Computed values

RbAgH₂Br₄ in I222, no. 23
functional: r²SCAN+rVV10
number of 4p electrons per bromine atom in filled states: 5.4
mean energy of the filled bromine 4p states measured from the valence band edge: -2.03 eV

MnPd₁₂Bi₃ in P4/mmm, no. 123
functional: r2SCAN meta-GGA
number of 6p electrons per bismuth atom in filled states: 2.9
centroid of the occupied Bi 6p PDOS (EF = 0): -4.77 eV

LiScPdIn in F-43m, no. 216
functional: r2SCAN meta-GGA
number of 5p electrons per indium atom in filled states: 2.9
centroid of the occupied In 5p PDOS (EF = 0): -1.97 eV

ScHfRuRh in P4mm, no. 99
functional: r2SCAN meta-GGA
number of 4d electrons per rhodium atom in filled states: 8.4
centroid of the occupied Rh 4d PDOS (EF = 0): -3.18 eV

MnCr₂Te₆ in C2/m, no. 12
functional: r²SCAN+rVV10
number of 5p electrons per tellurium atom in filled states: 4.3
centroid of the occupied Te 5p PDOS (EF = 0): -2.63 eV

BiRh2Te2 in P63/mmc
functional: r²SCAN+rVV10
number of 6s electrons per bismuth atom in filled states: 1.7
centroid of the occupied Bi 6s PDOS (EF = 0): -11.57 eV
number of 6p electrons per bismuth atom in filled states: 3.1
centroid of the occupied Bi 6p PDOS (EF = 0): -3.76 eV
number of 4d electrons per rhodium atom in filled states: 8.4
centroid of the occupied Rh 4d PDOS (EF = 0): -2.66 eV

Ni₂ZnIn in Fm-3m, no. 225
functional: r2SCAN meta-GGA
number of 5p electrons per indium atom in filled states: 2.9
centroid of the occupied In 5p PDOS (EF = 0): -3.96 eV

C14H10O4 in P2/c
functional: r²SCAN+rVV10
number of 2p electrons per carbon atom in filled states: 2.7
mean energy of the filled carbon 2p states measured from the valence band edge: -4.99 eV
number of 1s electrons per hydrogen atom in filled states: 0.6
mean energy of the filled hydrogen 1s states measured from the valence band edge: -6.18 eV
number of 2p electrons per oxygen atom in filled states: 4.6
mean energy of the filled oxygen 2p states measured from the valence band edge: -4.54 eV

KSO3Cl in Pnma
functional: r2SCAN meta-GGA
number of 3p electrons per potassium atom in filled states: 6.0
mean energy of the filled potassium 3p states measured from the valence band edge: -10.80 eV
number of 3p electrons per sulfur atom in filled states: 1.4
mean energy of the filled sulfur 3p states measured from the valence band edge: -5.76 eV
number of 3p electrons per chlorine atom in filled states: 5.3
mean energy of the filled chlorine 3p states measured from the valence band edge: -1.42 eV

La₄Ir₂Ag₅ in P2/m, no. 10
functional: r2SCAN meta-GGA
number of 4d electrons per silver atom in filled states: 9.8
centroid of the occupied Ag 4d PDOS (EF = 0): -4.98 eV

BaTi2O5 in Pnma
functional: r2SCAN meta-GGA
number of 5p electrons per barium atom in filled states: 5.9
mean energy of the filled barium 5p states measured from the valence band edge: -9.99 eV
number of 3d electrons per titanium atom in filled states: 2.0
mean energy of the filled titanium 3d states measured from the valence band edge: -2.68 eV
number of 2p electrons per oxygen atom in filled states: 5.0
mean energy of the filled oxygen 2p states measured from the valence band edge: -1.91 eV

Ca2Zn3Ga4Ge in P-4m2
functional: r2SCAN meta-GGA
number of 3d electrons per zinc atom in filled states: 9.9
centroid of the occupied Zn 3d PDOS (EF = 0): -7.76 eV
number of 4s electrons per gallium atom in filled states: 1.4
centroid of the occupied Ga 4s PDOS (EF = 0): -6.53 eV
number of 4p electrons per gallium atom in filled states: 2.9
centroid of the occupied Ga 4p PDOS (EF = 0): -3.11 eV

Y₂BiH₃ in C2/m, no. 12
functional: r2SCAN meta-GGA
number of 1s electrons per hydrogen atom in filled states: 1.2
mean energy of the filled hydrogen 1s states measured from the valence band edge: -5.14 eV

C12H6O3 in C2/c
functional: r²SCAN+rVV10
number of 2p electrons per carbon atom in filled states: 2.7
mean energy of the filled carbon 2p states measured from the valence band edge: -5.52 eV
number of 1s electrons per hydrogen atom in filled states: 0.7
mean energy of the filled hydrogen 1s states measured from the valence band edge: -7.56 eV
number of 2p electrons per oxygen atom in filled states: 4.1
mean energy of the filled oxygen 2p states measured from the valence band edge: -6.09 eV

langasite-type Ba₃Fe₃NbSi₂O₁₄
functional: r²SCAN+U
number of 3p electrons per silicon atom in filled states: 0.9
mean energy of the filled silicon 3p states measured from the valence band edge: -3.84 eV
number of 2p electrons per oxygen atom in filled states: 5.2
mean energy of the filled oxygen 2p states measured from the valence band edge: -2.24 eV

Cs₂AcIO₆ in R-3m, no. 166
functional: r2SCAN meta-GGA
number of 5p electrons per iodine atom in filled states: 1.4
mean energy of the filled iodine 5p states measured from the valence band edge: -5.64 eV
number of 2p electrons per oxygen atom in filled states: 4.9
mean energy of the filled oxygen 2p states measured from the valence band edge: -1.95 eV

AuCr(SO₄)₂ in C2/m, no. 12
functional: r²SCAN+U
number of 5d electrons per gold atom in filled states: 9.6
mean energy of the filled gold 5d states measured from the valence band edge: -0.93 eV
number of 3d electrons per chromium atom in filled states: 4.0
mean energy of the filled chromium 3d states measured from the valence band edge: -3.29 eV
number of 3p electrons per sulfur atom in filled states: 1.2
mean energy of the filled sulfur 3p states measured from the valence band edge: -7.79 eV

UO(P2O7) in C2/m
functional: r²SCAN+rVV10
number of 6d electrons per uranium atom in filled states: 1.6
mean energy of the filled uranium 6d states measured from the valence band edge: -4.29 eV
number of 5f electrons per uranium atom in filled states: 2.4
mean energy of the filled uranium 5f states measured from the valence band edge: -2.66 eV
number of 3p electrons per phosphorus atom in filled states: 1.1
mean energy of the filled phosphorus 3p states measured from the valence band edge: -5.61 eV

lithium antimonate in Pnna, no. 52
functional: r2SCAN meta-GGA
number of 5s electrons per antimony atom in filled states: 0.7
mean energy of the filled antimony 5s states measured from the valence band edge: -7.88 eV
number of 5p electrons per antimony atom in filled states: 1.1
mean energy of the filled antimony 5p states measured from the valence band edge: -4.42 eV
number of 2p electrons per oxygen atom in filled states: 5.1
mean energy of the filled oxygen 2p states measured from the valence band edge: -2.24 eV

KHg(BC₃N₃)(CN) in P2₁/c, no. 14
functional: r2SCAN meta-GGA
number of 3p electrons per potassium atom in filled states: 6.0
mean energy of the filled potassium 3p states measured from the valence band edge: -11.43 eV
number of 5d electrons per mercury atom in filled states: 9.8
mean energy of the filled mercury 5d states measured from the valence band edge: -5.21 eV
number of 2p electrons per boron atom in filled states: 2.6
mean energy of the filled boron 2p states measured from the valence band edge: -4.67 eV

Cu₆AuZn₂ in C2/m, no. 12
functional: r2SCAN meta-GGA
number of 3d electrons per copper atom in filled states: 9.8
centroid of the occupied Cu 3d PDOS (EF = 0): -3.07 eV
number of 5d electrons per gold atom in filled states: 9.8
centroid of the occupied Au 5d PDOS (EF = 0): -5.33 eV
number of 3d electrons per zinc atom in filled states: 10
centroid of the occupied Zn 3d PDOS (EF = 0): -7.74 eV

BiPtSbO₆ in P-31c, no. 163
functional: r2SCAN meta-GGA
number of 6s electrons per bismuth atom in filled states: 1.8
mean energy of the filled bismuth 6s states measured from the valence band edge: -8.76 eV
number of 6p electrons per bismuth atom in filled states: 1.2
mean energy of the filled bismuth 6p states measured from the valence band edge: -4.68 eV
number of 5d electrons per platinum atom in filled states: 7.6
mean energy of the filled platinum 5d states measured from the valence band edge: -3.80 eV

HfTaRu₂ in P4/mmm, no. 123
functional: r2SCAN meta-GGA
number of 5d electrons per hafnium atom in filled states: 2.9
centroid of the occupied Hf 5d PDOS (EF = 0): -3.52 eV
number of 5d electrons per tantalum atom in filled states: 3.7
centroid of the occupied Ta 5d PDOS (EF = 0): -3.75 eV
number of 4d electrons per ruthenium atom in filled states: 7.3
centroid of the occupied Ru 4d PDOS (EF = 0): -3.54 eV

ZrRhPdSn in F-43m, no. 216
functional: r2SCAN meta-GGA
number of 5s electrons per tin atom in filled states: 1.3
centroid of the occupied Sn 5s PDOS (EF = 0): -8.57 eV
number of 5p electrons per tin atom in filled states: 2.9
centroid of the occupied Sn 5p PDOS (EF = 0): -3.78 eV